First-principles data

Al5 As2 Cu3 Se6 (I213, No. 199) / r2SCAN+rVV10 / compression modulus 75 GPa
Mo5 Os1 Si12 (C2/m, No. 12) / r2SCAN / compression modulus 222 GPa
Li1 Mg22 Y6 (Fm-3m, No. 225) / r2SCAN / compression modulus 43 GPa
lithium indium ditelluride (LiInTe2) (Pna21, No. 33) / r2SCAN / compression modulus 25 GPa
Hf2CuGe3Te (P4/nmm) / r2SCAN+rVV10 / compression modulus 65 GPa
Ta2WSeS5 (Cm) / r2SCAN+D4 / compression modulus 52 GPa
Hg4 In1 Rb8 Sn2 Te16 V1 (P-42m, No. 111) / r2SCAN+rVV10 / compression modulus 20 GPa
PbSnNb2S4 (P-3m1) / r2SCAN+rVV10 / compression modulus 80 GPa